First-principles data

the aqueous oxidation of the Si-Ge bond of SiH3-GeH3 (a cluster model of SiGe) by peracetic acid, 3 further explicit waters, etchant at 1 mol/L, one-step oxidation / LC-ωPBE-D3(BJ)/SMD//B3LYP-D4 (remark: this method missed its lab check) / G_rel of the reactant complex (RC) at 25 °C, with the infinitely separated reactants set to zero: 22.2 kJ/mol / Gibbs energy of the transition state relative to the separated reactants (Si-O forms, Ge-O forms, Si-Ge breaks, O-O breaks and H transfer, 25 °C): 133.1 kJ/mol / G(product complex) − G(separated reactants) at 25 °C: -408.5 kJ/mol
wurtzite AlN co-doped with Mg (8.33% of cation sites) and Hf (8.33% of cation sites), σ = 0, Al40Mg4Hf4N48 SQS (one configuration), homogeneous P reversal, wurtzite → h-BN-like → inverted wurtzite / HSE06 on r2SCAN+rVV10 geometries / calculated band-gap energy (at the transition state): 3.37 eV
isolated neutral B–Sc atom pair, lowest potential curve found, separated-atom asymptote set to zero / scalar-relativistic Hartree-Fock (remark: not checked against measurements) / interaction energy ΔE_int at 0.8 Å: 63.87 eV / interaction energy ΔE_int at 0.9 Å: 38.13 eV / interaction energy ΔE_int at 1 Å: 23.51 eV / interaction energy ΔE_int at 1.1 Å: 15.28 eV / interaction energy ΔE_int at 1.2 Å: 10.60 eV / interaction energy ΔE_int at 1.3 Å: 7.774 eV
Ba-alloyed SrHfO3 perovskite with 6 Ba on the Sr sublattice per 8 formula units, monodomain at 0 K and constant strain, one unstressed quasi-random configuration, SG P2/m, pseudocubic lattice parameters a ≤ b ≤ c / r2SCAN+rVV10 with PBEsol's Born charges and ε∞ (remark: this method missed its lab check; its symmetry isn't settled) / isotropic average of the static dielectric tensor: 37.1 / static k-value in the a direction: 37.8 / static permittivity in the b direction: 38.9 / static dielectric tensor component ε_cc: 34.6
step in which adsorbed CCH2CHC and adsorbed O react to give adsorbed CCHCHC and adsorbed OH on Ru(0001) / rev-vdW-DF2 (remark: not checked against measurements) / ΔE_rxn (species adsorbed separately): 0.32 eV
amorphous Ga-Zn oxide (Ga:Zn = 1:5), O atom (bonded to 1 Ga and 3 Zn; 2.87 Å from the defect) at an O vacancy holding two H (charge 0; as two H on metals; the missing O was bonded to 2 Ga and 1 Zn; nearest metals Ga at 1.7 Å, Zn at 1.9 Å, Ga at 2.9 Å, Zn at 3.4 Å and Zn at 3.6 Å) / r2SCAN meta-GGA (remark: not checked against measurements; a learned potential made the glass; includes a lasting rearrangement of the glass; with the core hole its sign may differ) / O 1s XPS binding energy shift (initial-state approximation) referenced to the mean of all O sites in the defect-free film: 0.19 eV / initial-state chemical shift of the O 1s XPS binding energy from the same atom's defect-free value: -0.28 eV
a-In–Ga–Zn–O with cation ratio In:Ga:Zn = 1:3:6, O atom (bonded to 1 In, 1 Ga and 1 Zn; 3.21 Å from the defect) at an O vacancy holding one H (charge -1; as H on metal; the missing O was bonded to 1 Ga and 3 Zn; nearest metals Ga at 1.8 Å, Zn at 1.9 Å, Zn at 2.2 Å, Zn at 2.6 Å and Zn at 3.3 Å) / r2SCAN meta-GGA (remark: such values missed their lab check; a learned potential made the glass; metals trap two of the electrons, and in HSE06 such forms are almost never as stable as charge +1) / oxygen-17 quadrupolar coupling C_Q: 5.41 MHz / quadrupolar asymmetry parameter η_Q: 0.37
zinc selenide (ZnSe), Sb substitutional on Zn (SbZn) / DD-RSH-CAM / PL band width W(300 K) for hole capture by the 0 state: 0.40 eV